1. Ta4Fe3 (P6/mmm), (10-11) surface: r²SCAN surface energy γ 3.00 J m⁻²
2. Al2Te3 (Cc), (201) surface: r²SCAN surface energy γ 0.32 J m⁻²